Calculated properties

kusachiite (Bi2CuO4), Pt_{Cu}, 1 out of 4
functional: PBEsol+DMFT
remark: not the ground state
largest persistent d-electron local moment in the paramagnet: 0.848 μB
largest equal-time local magnetic moment of any d shell: 0.941 μB